At the transition-state theory on HSE06-D3(BJ)//r²SCAN+rVV10 level, the reaction [C4H9S]* + MoCl5 → Cl* + [C4H9S]MoCl4 at a full inhibitor layer of butanethiol (bound by BuSH + F* → C4H9S* + HF; 4.2 per nm²), less one molecule per cell, on F-terminated amorphous HfO2 (6.7 F nm⁻²) (supercell area 1.19 nm², p_gas = 10 Pa) (remark: not checked against measurements; from a constrained structure, not a true saddle; one patch of a glass that a learned potential made; the slab has a lower form; the top may be a constrained point on the way into the layer; with estimated vibrations) shows an Arrhenius activation energy for reaction from the adsorbed state (400 °C) of 0.65 eV, a log10 of the surface reaction rate constant relative to the adsorbed state, k in s⁻¹, T = 400 °C of 8.3, a log10(k_rev/s⁻¹) at 400 °C of 6.6 and a log10 of the reactive sticking coefficient at 400 °C of -1.9. According to transition-state theory on optB88-vdW//r²SCAN+rVV10, the reaction Ge-H* + PH2(tBu) → Ge-PH(tBu)* + H2 (PH2(tBu) = (tert-butyl)phosphine) on H-terminated Ge(100)-(2×1), one H per surface dimer atom (supercell area 1.28 nm², p_gas = 10 Pa) (remark: r2SCAN+rVV10 missed its lab check on sticking probabilities; with estimated vibrations) has an Arrhenius activation energy for reaction from the adsorbed state (250 °C) of 1.69 eV, a log10 of the surface reaction rate constant relative to the adsorbed state, k in s⁻¹, T = 250 °C of -4.4, a log10(k_rev/s⁻¹) at 250 °C of -6.2 and a log10 of the reactive sticking coefficient at 250 °C of -17.4. At the transition-state theory on optB88-vdW//r²SCAN+rVV10 level, the reaction [C8H18O3P]* + Mo(CO)6 → [C8H18O3P]Mo(CO)5* + CO at a full inhibitor layer of octylphosphonic acid (bound by OctPO3H2 + NH2* → PC8H18O3* + NH3; 4.3 per nm²), less one molecule per cell, on a-Si3N4 surface bearing 4.3 NH2 groups and 4.3 NH groups per nm² (supercell area 1.16 nm², p_gas = 10 Pa) (remark: not checked against measurements; its edge-sharing tetrahedra may be unusually reactive; one patch of a glass that a learned potential made; the reference layer relaxed to a lower form; the slab has a lower form; with estimated vibrations) shows an Arrhenius activation energy for reaction from the adsorbed state (250 °C) of 1.91 eV, a log10 of the surface reaction rate constant relative to the adsorbed state, k in s⁻¹, T = 250 °C of -6.2, a log10(k_rev/s⁻¹) at 250 °C of 6.0 and a log10 of the reactive sticking coefficient at 250 °C of -17.3. At the transition-state theory on optB88-vdW//r²SCAN+rVV10 level, the reaction HfCp2Cl2 → Hf(C5H5)2Cl* + Cl* (HfCp2Cl2 = dichlorobis(cyclopentadienyl)hafnium) at a full inhibitor layer of butanethiol (bound by BuSH → C4H9S* + ½ H2; 6.1 per nm²), less one molecule per cell, on bare (110) face of tungsten (supercell area 1.48 nm², p_gas = 10 Pa) (remark: not checked against measurements; from a constrained structure, not a true saddle; its electronic state is in doubt; the reference layer relaxed to a lower form; with estimated vibrations) shows an Arrhenius activation energy for reaction from the adsorbed state (250 °C) of 1.52 eV, a log10 of the surface reaction rate constant relative to the adsorbed state, k in s⁻¹, T = 250 °C of -2.6 and a base-10 logarithm of the per-site forward rate in s⁻¹ at 250 °C, assuming no reverse reaction of -9.2. At the transition-state theory on optB88-vdW//r²SCAN+rVV10 level, the reaction [C4H9S]* + Ru(tmm)(CO)3 → [C4H9S]Ru(tmm)(CO)2* + CO (Ru(tmm)(CO)3 = tricarbonyl(trimethylenemethane)ruthenium) at a full inhibitor layer of butanethiol (bound by BuSH + OH* → C4H9S* + H2O; 5.8 per nm²), less one molecule per cell, on hydroxylated hexagonal La2O3(0001), with 10.0 OH per nm² (1.20 nm² cell, gas at 10 Pa) (remark: not checked against measurements; a higher saddle may lie on the way; a spectator ligand has slipped on or left its metal; an unconfirmed saddle; other bonds change too; the slab has a lower form; the surface has many forms, and lower ones may exist; with estimated vibrations) shows an Arrhenius activation energy for reaction from the adsorbed state (250 °C) of 3.26 eV, a log10 of the surface reaction rate constant relative to the adsorbed state, k in s⁻¹, T = 250 °C of -19.1, a log10(k_rev/s⁻¹) at 250 °C of 5.3 and a log10 of the reactive sticking coefficient at 250 °C of -29.5. According to transition-state theory on rev-vdW-DF2//r²SCAN+rVV10, the reaction Hf(NMe2)4 → C8H23HfN4* + H* (by C-H scission; Hf(NMe2)4 = tetrakis(dimethylamido)hafnium) on bare TiSi2(001) in the C54 phase (supercell area 1.57 nm², p_gas = 10 Pa) (remark: this method missed its lab check on sticking probabilities; the slab has a lower form) has an Arrhenius activation energy for reaction from the adsorbed state (250 °C) of 0.78 eV, a log10 of the surface reaction rate constant relative to the adsorbed state, k in s⁻¹, T = 250 °C of 5.1 and a log10(k_rev/s⁻¹) at 250 °C of 12.1. At the transition-state theory on r²SCAN+rVV10 level, the reaction O-H* + Cu(hfac)2 → O-Cu(hfac)* + Hhfac (Cu(hfac)2 = bis(hexafluoroacetylacetonato)copper) at a full inhibitor layer of (dimethylamino)trimethylsilane (bound by SiMe3(NMe2) + H* → SiC3H9* + C2H7N; 2.8 per nm²), less one molecule per cell, on OH-terminated amorphous SiO2 (4.1 OH nm⁻²) (supercell area 1.45 nm², p_gas = 10 Pa) (remark: not checked against measurements; an unconfirmed saddle; one patch of a glass that a learned potential made; the slab has a lower form; with estimated vibrations) shows an Arrhenius activation energy for reaction from the adsorbed state (250 °C) of 1.17 eV, a log10 of the forward prefactor in s⁻¹ at 250 °C, with the adsorbed state as the initial state of 12.2, a log10 of the surface reaction rate constant relative to the adsorbed state, k in s⁻¹, T = 250 °C of 1.0, a log10(k_rev/s⁻¹) at 250 °C of 11.7 and a log10 of the reactive sticking coefficient at 250 °C of -9.1. According to transition-state theory on HSE06-D3(BJ)//r²SCAN+rVV10, the reaction Ru(CO)3(tmm·H)* + H2 → RuH(CO)3* + tmm·H2 on Si(100)-(2×1), with one H on each dimer atom, carrying the product of Si-H* + Ru(tmm)(CO)3 → Si-Ru(CO)3(tmm·H)* (supercell area 1.18 nm², p_gas = 10 Pa) (remark: not checked against measurements; the precursor's own reaction is doubtful) has an Arrhenius activation energy for reaction from the adsorbed state (250 °C) of 1.18 eV, a log10 of the surface reaction rate constant relative to the adsorbed state, k in s⁻¹, T = 250 °C of -1.2, a log10(k_rev/s⁻¹) at 250 °C of -1.9, an Arrhenius activation energy for product desorption into the gas phase at 250 °C of 1.03 eV, a log10 of the desorption rate constant of the gaseous product in s⁻¹ at 250 °C of 7.8 and a log10 of the reactive sticking coefficient at 250 °C of -13.4. At the transition-state theory on r²SCAN+rVV10 level, the reaction Ru(EtCp)(dmpd) → RuC14H20* (in which its Ru-C bond parts; Ru(EtCp)(dmpd) = (2,4-dimethylpentadienyl)(ethylcyclopentadienyl)ruthenium) on a-MoO3 with 4.1 OH/nm² (Mo native oxide model) (supercell area 1.46 nm², p_gas = 10 Pa) (remark: this method missed its lab check on sticking probabilities; a spin crossing wasn't calculated; an approximate top, which may be no true saddle; an electron probably moves on adsorption; its electronic state is in doubt; one patch of a glass that a learned potential made; the adsorbed molecule is an ion; the path was followed in a higher electronic state; with estimated vibrations) shows an Arrhenius activation energy for reaction from the adsorbed state (250 °C) of 0.82 eV, a log10 of the forward prefactor in s⁻¹ at 250 °C, with the adsorbed state as the initial state of 12.3, a log10 of the surface reaction rate constant relative to the adsorbed state, k in s⁻¹, T = 250 °C of 4.4 and a base-10 logarithm of the per-site forward rate in s⁻¹ at 250 °C, assuming no reverse reaction of 3.9. At the transition-state theory on optB88-vdW//r²SCAN+rVV10 level, the reaction TiI4 → TiI3* + I* at a full inhibitor layer of butanethiol (bound by BuSH → C4H9S* + ½ H2; 5.6 per nm²) on clean TiN(100) (supercell area 1.78 nm², p_gas = 10 Pa) (remark: not checked against measurements; from a constrained structure, not a true saddle; its electronic state is in doubt; the inhibitors move aside, over an unknown barrier; the reference layer relaxed to a lower form; with estimated vibrations) shows an Arrhenius activation energy for reaction from the adsorbed state (400 °C) of 3.64 eV, a log10 of the surface reaction rate constant relative to the adsorbed state, k in s⁻¹, T = 400 °C of -15.0 and a log10 of the reactive sticking coefficient at 400 °C of -29.1. According to transition-state theory on r²SCAN+rVV10, the reaction MoO2(acac)* + H2 → MoHO2* + Hacac on amorphous Ta2O5 with 4.7 OH per nm², carrying the product of O-H* + MoO2(acac)2 → O-MoO2(acac)* + Hacac (1.27 nm² cell, gas at 10 Pa) (remark: not checked against measurements; one patch of a glass that a learned potential made; the precursor's own reaction is doubtful; the reference surface relaxed to a lower form; the slab has a lower form) has an Arrhenius activation energy for reaction from the adsorbed state (250 °C) of 1.37 eV, a log10 of the forward prefactor in s⁻¹ at 250 °C, with the adsorbed state as the initial state of 11.2, a log10 of the surface reaction rate constant relative to the adsorbed state, k in s⁻¹, T = 250 °C of -2.0, a log10(k_rev/s⁻¹) at 250 °C of 3.3, an Arrhenius activation energy for product desorption into the gas phase at 250 °C of 1.55 eV and a log₁₀ of the Arrhenius prefactor for desorption of the gaseous reaction product, in s⁻¹, at 250 °C of 19.2. According to transition-state theory on rev-vdW-DF2//r²SCAN+rVV10, the reaction MoO2Cl2 → MoO2Cl* + Cl* at a full inhibitor layer of CF3C2H4SH (bound by CF3C2H4SH → C3H4SF3* + ½ H2; 5.9 per nm²) on bare Mo(110) (1.54 nm² cell, gas at 10 Pa) (remark: not checked against measurements; from a constrained structure, not a true saddle; its electronic state is in doubt; the inhibitors move aside, over an unknown barrier; the rate leaves out the wait in a deeper state, so may be far too fast; the top may be a constrained point on the way into the layer; with estimated vibrations) has an Arrhenius activation energy for reaction from the adsorbed state (400 °C) of 3.48 eV and a log10 of the surface reaction rate constant relative to the adsorbed state, k in s⁻¹, T = 400 °C of -13.9. According to transition-state theory on optB88-vdW//r²SCAN+rVV10, the reaction O-H* + MoO2(acac)2 → O-MoO2(acac)* + Hacac (MoO2(acac)2 = bis(acetylacetonato)dioxomolybdenum) on hydroxylated monoclinic ZrO2 (-111) surface with a bridging OH density of 4.5 nm⁻² (supercell area 1.33 nm², p_gas = 10 Pa) (remark: r2SCAN+rVV10 missed its lab check on sticking probabilities; includes a rearrangement of the surface; with estimated vibrations) has an Arrhenius activation energy for reaction from the adsorbed state (250 °C) of 0.82 eV and a log10 of the surface reaction rate constant relative to the adsorbed state, k in s⁻¹, T = 250 °C of 6.4. At the transition-state theory on r²SCAN+rVV10 level, the reaction AlH3(NMe3) → AlH2(NMe3)* + H* (AlH3(NMe3) = trihydrido(trimethylamine)aluminium) at a full inhibitor layer of butanethiol (bound by BuSH → C4H9S* + ½ H2; 5.7 per nm²) on bare Ru(0001) (1.57 nm² cell, gas at 10 Pa) (remark: not checked against measurements; from a constrained structure, not a true saddle; other bonds change too; the inhibitors move aside, over an unknown barrier; the top may be a constrained point on the way into the layer; with estimated vibrations) shows an Arrhenius activation energy for reaction from the adsorbed state (250 °C) of 2.24 eV, a log10 of the forward prefactor in s⁻¹ at 250 °C, with the adsorbed state as the initial state of 12.1, a log10 of the surface reaction rate constant relative to the adsorbed state, k in s⁻¹, T = 250 °C of -9.6, a log10(k_rev/s⁻¹) at 250 °C of -10.7 and a log10 of the reactive sticking coefficient at 250 °C of -23.9. According to transition-state theory on rev-vdW-DF2//r²SCAN+rVV10, the reaction [C4H10O3P]* + HfCl4 → Cl* + [C4H10O3P]HfCl3* at a full inhibitor layer of butylphosphonic acid (bound by BuPO3H2 → PC4H10O3* + ½ H2; 5.4 per nm²), less one molecule per cell, on bare Co(0001) (1.47 nm² cell, gas at 10 Pa) (remark: not checked against measurements; from a constrained structure, not a true saddle; the top may be a constrained point on the way into the layer; with estimated vibrations) has an Arrhenius activation energy for reaction from the adsorbed state (250 °C) of 0.86 eV, a log10 of the surface reaction rate constant relative to the adsorbed state, k in s⁻¹, T = 250 °C of 3.8, a log10(k_rev/s⁻¹) at 250 °C of -0.4 and a base-10 logarithm of the per-site forward rate in s⁻¹ at 250 °C, assuming no reverse reaction of -5.0. At the transition-state theory on rev-vdW-DF2//r²SCAN+rVV10 level, the reaction [C3H3N2]* + Ru(tmm)(CO)3 → [C3H3N2]Ru(tmm)(CO)2* + CO (Ru(tmm)(CO)3 = tricarbonyl(trimethylenemethane)ruthenium) at a full inhibitor layer of imidazole (bound by imidazole → C3H3N2* + ½ H2; 6.1 per nm²), less one molecule per cell, on bare (111) face of copper (supercell area 1.48 nm², p_gas = 10 Pa) (remark: not checked against measurements; a higher saddle may lie on the way; a spectator ligand has slipped on or left its metal; an unconfirmed saddle; with estimated vibrations) shows an Arrhenius activation energy for reaction from the adsorbed state (250 °C) of 2.33 eV, a log10 of the surface reaction rate constant relative to the adsorbed state, k in s⁻¹, T = 250 °C of -9.9, a log10(k_rev/s⁻¹) at 250 °C of 2.3 and a log10 of the reactive sticking coefficient at 250 °C of -24.0. According to transition-state theory on ωB97M-V//r²SCAN+rVV10, the reaction C5H13O2Si* + H2O → C5H14O3Si + H* at a full inhibitor layer of trimethoxy(propyl)silane (bound by Si(nPr)(OMe)3 + H* → SiC5H13O2* + CH4O; 2.0 per nm²) on native oxide of tungsten, modeled as amorphous WO3 with 4.1 OH per nm² (supercell area 1.46 nm², p_gas = 10 Pa) (remark: r2SCAN+rVV10 missed its lab check on layers' densities and losses; one patch of a glass that a learned potential made) has an Arrhenius activation energy for reaction from the adsorbed state (250 °C) of 0.94 eV, a log10 of the surface reaction rate constant relative to the adsorbed state, k in s⁻¹, T = 250 °C of 1.5, a log10(k_rev/s⁻¹) at 250 °C of 3.2, an Arrhenius activation energy for product desorption into the gas phase at 250 °C of 1.12 eV, a log10 of the desorption rate constant of the gaseous product in s⁻¹ at 250 °C of 8.7 and a log10 of the reactive sticking coefficient at 250 °C of -11.4. At the transition-state theory on rev-vdW-DF2//r²SCAN+rVV10 level, the reaction Si-H* + HfCp(NMe2)3 → Si-Hf(C5H5)(NMe2)2* + HNMe2 (HfCp(NMe2)3 = (cyclopentadienyl)tris(dimethylamido)hafnium) on H-terminated 4H-SiC(0001) (one H per surface Si atom) (supercell area 0.98 nm², p_gas = 10 Pa) (remark: this method missed its lab check on sticking probabilities; from a constrained structure, not a true saddle; on the hexagonally stacked one of this polytype's two terraces; with estimated vibrations) shows an Arrhenius activation energy for reaction from the adsorbed state (250 °C) of 1.78 eV, a log10 of the surface reaction rate constant relative to the adsorbed state, k in s⁻¹, T = 250 °C of -6.7 and a log10 of the reactive sticking coefficient at 250 °C of -20.8. At the transition-state theory on rev-vdW-DF2//r²SCAN+rVV10 level, the reaction Ru(EtCp)2 → C14H17Ru* + H* (by C-H scission; Ru(EtCp)2 = bis(ethylcyclopentadienyl)ruthenium) at a full inhibitor layer of butanethiol (bound by BuSH → C4H9S* + H*; 4.4 per nm²) on NiSi(010) (bare, space group Pnma, shortest axis b) (supercell area 1.13 nm², p_gas = 10 Pa) (remark: not checked against measurements; a surface atom is drawn up, over an unknown barrier; from a constrained structure, not a true saddle; the slab has a lower form; with estimated vibrations) shows an Arrhenius activation energy for reaction from the adsorbed state (250 °C) of 4.05 eV, a log10 of the surface reaction rate constant relative to the adsorbed state, k in s⁻¹, T = 250 °C of -26.0 and a log10 of the reactive sticking coefficient at 250 °C of -38.5. According to transition-state theory on optB88-vdW//r²SCAN+rVV10, the reaction O-H* + WOCl4 → O-WOCl3* + HCl at a full inhibitor layer of (dimethylamino)trimethylsilane (bound by SiMe3(NMe2) + H* → SiC3H9* + C2H7N; 2.7 per nm²) on amorphous Al2O3 with 7.2 OH per nm² (1.11 nm² cell, gas at 10 Pa) (remark: not checked against measurements; one patch of a glass that a learned potential made; the slab has a lower form; with estimated vibrations) has an Arrhenius activation energy for reaction from the adsorbed state (400 °C) of 1.17 eV, a log10 of the surface reaction rate constant relative to the adsorbed state, k in s⁻¹, T = 400 °C of 3.2, a log10(k_rev/s⁻¹) at 400 °C of 10.0 and a log10 of the reactive sticking coefficient at 400 °C of -8.0. According to transition-state theory on r²SCAN+rVV10, the reaction [C4H9S]* + Ru(tmm)(CO)3 → [C4H9S]Ru(tmm)(CO)2* + CO (Ru(tmm)(CO)3 = tricarbonyl(trimethylenemethane)ruthenium) at a full inhibitor layer of butanethiol (bound by BuSH → C4H9S* + H*; 2.5 per nm²), less one molecule per cell, on bare TiC(100) (1.21 nm² cell, gas at 10 Pa) (remark: not checked against measurements; with estimated vibrations) has an Arrhenius activation energy for reaction from the adsorbed state (250 °C) of 1.83 eV, a log10 of the forward prefactor in s⁻¹ at 250 °C, with the adsorbed state as the initial state of 13.1, a log10 of the surface reaction rate constant relative to the adsorbed state, k in s⁻¹, T = 250 °C of -4.6, a log10(k_rev/s⁻¹) at 250 °C of 9.3, an Arrhenius activation energy for product desorption into the gas phase at 250 °C of 0.81 eV and a log₁₀ of the Arrhenius prefactor for desorption of the gaseous reaction product, in s⁻¹, at 250 °C of 16.3. At the transition-state theory on optB88-vdW//r²SCAN+rVV10 level, the reaction Ru(EtCp)2 → Ru(EtCp)* + EtCp* (Ru(EtCp)2 = bis(ethylcyclopentadienyl)ruthenium) on bare (111) face of rhodium (supercell area 0.99 nm², p_gas = 10 Pa) (remark: r2SCAN+rVV10 missed its lab check on sticking probabilities; a higher saddle may lie on the way; crowded by its periodic images; its electronic state is in doubt; r2SCAN+rVV10's magnetism here may be an artefact; the adsorbed molecule has a nearly broken bond) shows an Arrhenius activation energy for reaction from the adsorbed state (250 °C) of 0.15 eV and a log10 of the surface reaction rate constant relative to the adsorbed state, k in s⁻¹, T = 250 °C of 11.8. At the transition-state theory on HSE06-D3(BJ)//r²SCAN+rVV10 level, the reaction O-H* + MoO2Cl2 → O-MoO2Cl* + HCl at a full inhibitor layer of (dimethylamino)trimethylsilane (bound by SiMe3(NMe2) + H* → SiC3H9* + C2H7N; 2.3 per nm²), less one molecule per cell, on rutile SnO2(110) with 4.7 nm⁻² terminal OH and 4.7 nm⁻² bridging OH (supercell area 1.29 nm², p_gas = 10 Pa) (remark: not checked against measurements; sensitive to the slab's thickness; with estimated vibrations) shows an Arrhenius activation energy for reaction from the adsorbed state (400 °C) of 0.73 eV, a log10 of the surface reaction rate constant relative to the adsorbed state, k in s⁻¹, T = 400 °C of 7.7, a log10(k_rev/s⁻¹) at 400 °C of 10.0 and a log10 of the reactive sticking coefficient at 400 °C of -1.5. At the transition-state theory on rev-vdW-DF2//r²SCAN+rVV10 level, the reaction C6H11O* + H2O → C6H12O + OH* at a full inhibitor layer of 3-hexyne (bound by hexyne + H* → C6H11*; 2.8 per nm²) on wurtzite CoO(0001) with 5.7 bridging OH per nm² (a model of cobalt's native oxide) (1.40 nm² cell, gas at 10 Pa) (remark: r2SCAN+rVV10 missed its lab check on layers' densities and losses; a higher saddle may lie on the way; includes a rearrangement of the surface; the top comes before the co-reactant splits; this method nearly closes the oxide's gap) shows an Arrhenius activation energy for reaction from the adsorbed state (250 °C) of 1.33 eV and a log10 of the surface reaction rate constant relative to the adsorbed state, k in s⁻¹, T = 250 °C of 0.5.